Calculated properties

| Crystal | Symmetry | Method | Remark | Enthalpy of mixing ΔH_mix from the Pm3̄m end members SrAlO₃ and PbAlO₃ [meV/atom] |
|---|---|---|---|---|
| SrPbAl2O6 | Fm-3m | MACE-MPA-0 (machine-learned potential) | doubtful: the cell and its end members may not have kept one structure | -14.61 |